Calculated properties

Al<sub>6</sub>PdSr in P4/mmm by r²SCAN, harmonic => r2SCAN frequency of the lowest optical mode at Γ (negative values denote imaginary frequencies) 101 cm-1, max. phonon frequency at q = 0 (r2SCAN, without NAC) 391 cm-1, r2SCAN minimum phonon frequency ω<sub>min</sub> over cell-doubling modes (< 0 if imaginary) 65 cm-1, frequency of the leading phonon instability in r²SCAN (negative, 0 if no mode is unstable) 0 cm-1, upper limit of the r2SCAN phonon spectrum 392 cm-1, phonon DOS centroid (r2SCAN) 214 cm-1
AuRhTe4 in P2/m by r²SCAN+rVV10 => calculated E<sub>gap</sub> 0.0 eV
BaSnF4 in P4/nmm, #129 by HSE06+D3 => V/N 17 A^3/atom
In<sub>7</sub>Pt<sub>3</sub> in Im-3m, neutral Pt vacancy by DFT (PBEsol) => change in net magnetic moment per vacancy 0.00 Bohr magnetons
CrTa<sub>8</sub>Zr<sub>7</sub>C<sub>16</sub> in P-1 by DFT (PBEsol) => shear modulus 204 GPa, E 494 GPa
PbHgO2 in R-3m, atoms: as cut, against: Si by G0W0 from r²SCAN => bandgap calculated with G0W0 2.22 eV
Nd2NCl3 in Pbcn by hybrid DFT (HSE06) (remark: 4f levels left out) => calculated minimum vertical gap between the valence and conduction bands 4.54 eV, bandgap calculated with spin–orbit coupling (SOC) 4.46 eV
IrFe<sub>2</sub> in P4/mmm by DFT (r2SCAN) => formation energy from the elements -0.1 eV per atom
InLaO in P4/nmm by r²SCAN+rVV10 => mass density 6.11 g/cm³, energy of cohesion 5.49 eV per atom, electronic density of states at the Fermi level N(E<sub>F</sub>) 0.452 per eV per atom
LaFeRhSi2 in P4/nmm by DFT (r2SCAN) => largest atomic magnetic moment 2.44 Bohr magnetons, magnetization 0.00 T, magnitude of the spin polarisation P at the Fermi energy 0.00 %, lowest energy among non-FM spin configurations, referenced to FM -64 meV per magnetic atom
BaTaO2N in P4/mmm by hybrid DFT (HSE06) => net magnetization 0.0 μ_B/atom
V<sub>2</sub>ZnBa<sub>2</sub>O<sub>8</sub> in P2<sub>1</sub>/c by hybrid DFT (HSE06) => calculated minimum vertical gap between the valence and conduction bands 5.17 eV
Y4ZnSi3 in Pmm2, interstitial N by DFT (r2SCAN) (remark: in a cell of 16 atoms) => single-atom nitrogen binding energy in the host 1.59 eV, volume change on inserting one N atom 7.7 Å³
Ta2Nb5 in I4/mmm by r²SCAN+rVV10 => mass density 10.98 g/cm³, signed distance to the hull of all other phases (positive above) 2 meV/atom, energy of cohesion 7.22 eV per atom, electronic density of states at the Fermi level N(E<sub>F</sub>) 1.28 per eV per atom
HfZn<sub>2</sub>O<sub>4</sub> in P4<sub>1</sub>22 by hybrid DFT (HSE06) => calculated E<sub>gap</sub> 4.6 eV
BiYTe<sub>3</sub> in R3m by r²SCAN+D4 => mass density 6.48 g/cm³, signed distance to the hull of all other phases (positive above) 27 meV/atom [observed: BiYTe3 (Bi2Te2S type, R-3m): density = 6.7 g/cm³ (X-ray density)]
NbSe<sub>5</sub> in Cmcm by rev-vdW-DF2 => formation energy from the elements -0.4 eV per atom
Zr3Pd15Si2 in P4/mmm by DFT (r2SCAN) => V/N 16 A^3/atom
Ni(NO<sub>3</sub>)<sub>2</sub>·2H<sub>2</sub>O in P2<sub>1</sub>/c by r²SCAN+U+rVV10 => E<sub>exfol</sub> 31.8 meV/Å^2
Sc3SbTe2 in Immm, (010) surface by r²SCAN+rVV10 => workfunction 3.5 eV
ScCaSb in I4/mmm, (001) slab by RPBE => energy of hydrogen adsorption with the revised Perdew–Burke–Ernzerhof (RPBE) functional 0.04 eV, OH adsorption energy using the revised PBE functional of Hammer, Hansen and Nørskov -1.33 eV, H adsorption energy minus OH adsorption energy (RPBE) 1.36 eV
ordered Mg<sub>0.75</sub>Zn<sub>0.25</sub>Te in Pmm2 by r²SCAN+rVV10 => calculated minimum vertical gap between the valence and conduction bands 2.55 eV
InGeTe3 in P-31m by DD-RSH-CAM with spin-orbit coupling => calculated DD-RSH-CAM minimum direct gap minus fundamental gap 0.14 eV
Sc3RhO in Cmcm, interstitial F by DFT (r2SCAN) => single-atom fluorine binding energy in the host 4.56 eV, volume change on inserting one F atom 8.0 Å³, net cell magnetic moment change ΔM for one added F atom 0.00 Bohr magnetons
SnGa<sub>2</sub>MgN<sub>4</sub> in Pmn2<sub>1</sub>, against: water by G0W0 from r²SCAN => bandgap calculated with G0W0 2.87 eV
BeCdSe<sub>2</sub> in Pna2<sub>1</sub>, Fe dopant on a Cd site by the study of a defect in HSE06 (with r²SCAN's lattice and size correction) => HSE06 donor ionization energy 2.65 eV, defect acceptor ionization energy E<sub>A</sub> − E<sub>V</sub> calculated with HSE06 2.78 eV, ionisation energy of the defect's deepest level with respect to the nearer band edge (HSE06) 0.16 eV
FeSc<sub>3</sub>Si<sub>3</sub> in C2/m by DFT (r2SCAN) => mass density 3.86 g/cm³, signed distance to the hull of all other phases (positive above) 2 meV/atom, energy of cohesion 5.16 eV per atom, electronic density of states at the Fermi level N(E<sub>F</sub>) 0.46 per eV per atom
CaB<sub>4</sub> in P4/mbm by DFT-LDA => mass density 2.77 g/cm³, signed distance to the hull of all other phases (positive above) -33 meV/atom, electronic density of states at the Fermi level N(E<sub>F</sub>) 0.14 per eV per atom
Hf<sub>2</sub>Te<sub>3</sub> in R-3 by r²SCAN+rVV10 => shear modulus 40 GPa, E 99 GPa
V<sub>3</sub>Ca<sub>2</sub>O<sub>8</sub> in C2/m by DFT (r2SCAN) => formation energy from the elements -2.9 eV per atom
Cs<sub>2</sub>TeOF<sub>4</sub> in Cmcm by r²SCAN+rVV10 => compression modulus 26 GPa
ZnIn2S4 in I-4 by DFT (r2SCAN) => mass density 4.15 g/cm³, signed distance to the hull of all other phases (positive above) 12 meV/atom, energy of cohesion 3.39 eV per atom [observed: ZnIn2S4 ((III)a layered polytype, R3m): density = 4.38 g/cm³]